Calculated properties

We ran r2SCAN+rVV10 on r2SCAN geometries on mode I cleavage on (001) in diplatinum silicide [I4/mmm] (stepped cut, 5.58 × 5.58 Å cell) (remark: not checked against measurements) and found that its relaxed work of separation (both faces together, for the lowest structure found in r2SCAN) is 3.68 J/m².
When the band of the umbrella of GeH3 bonded to Ge (one mode per cell) at the reacting site after the step Ge2H6(g) → Ge2H5* + H* (at two bonded surface atoms (bare Si and bare Si)) on otherwise H-covered Si(110) (1.3 nm² cell) is calculated with PBEsol (remark: the product may have lower forms), the harmonic wavenumber is 746 cm-1.
We ran r2SCAN-D4//ωB97X-D3(BJ) on the gas-phase dissociative electron attachment e⁻ + Nb(iPr)F4 → NbF4⁻ + iPr (remark: not checked against measurements) and found that its thermochemical threshold energy at 0 K is 0.76 eV.
When an O-site vacancy paired with a Si-for-Hf substitution in hafnium(IV) oxide [Pca21] (charge -1, spin 1/2, on the O site with 3 Hf at a mean 2.10 Å, about C1 symmetry, nucleus: Hf with 6 O at 2.00 to 2.29 Å, 3.28 Å from the atom with the most spin) is calculated with r2SCAN on HSE06 geometries (remark: the electron may be partly the host's own), the net spin on the atom (in its Voronoi cell) is 0.074 electrons.
When a free-standing ZrO2 slab (parent phase: polar orthorhombic Pca21, orientation: (001), cation layers: 6) (polar axis [001], 1×2 slab with 2 OH⁻ added to the positively poled face and 2 H⁺ to the negatively poled face, 2 Zr replaced by In and 1 O removed per 53 Å² cell, In in the outermost cation layer of the positively poled face) is calculated with LDA on r2SCAN+rVV10 geometries (remark: not checked against measurements; includes a lasting rearrangement of the host; sensitive to the arrangement of H), the change on doping in the vacuum-level step (polarization's positive face minus polarization's negative face) is 0.70 eV.
When a Zn atom (bonded to 4 O; 3.86 Å from the defect) at an O vacancy holding one H (charge -1; as H on metal; the missing O was bonded to 2 Ga and 1 Zn; nearest metals Ga at 1.5 Å, Ga at 1.6 Å, Zn at 2.0 Å, Ga at 3.5 Å and Zn at 3.5 Å) in amorphous In-Ga-Zn oxide (In:Ga:Zn = 1:3:2) is calculated with LAK on r2SCAN geometries (remark: such values missed their lab check; a learned potential made the glass; metals trap two of the electrons, and in HSE06 such forms are almost never as stable as charge +1), the quadrupole coupling C_Q of ⁶⁷Zn is 23.0 MHz.
When Fe migration by the interstitial mechanism in cubic Y2O3 [Ia-3] (path: the lowest for long-range travel, charge 0) is calculated with r²SCAN (remark: a rival form or path lies close; not checked against measurements), the migration volume (positive if pressure raises the barrier) is 2.3 Å³.
We ran PBEsol on HSE06 geometries on Re on Ga's site in wurtzite GaN [P63mc] (charge +3, spin 1/2, about Cs symmetry, nucleus: Ga with 4 N at 1.91 to 2.08 Å, 3.25 Å from the atom with the most spin, mean of 2 alike) (remark: the isotropic part lacks core polarization) and found that its isotropic ⁶⁹Ga hyperfine coupling a is 81.4 MHz and its axial ⁶⁹Ga hyperfine coupling b (A∥ = a + 2b) is 6.44 MHz.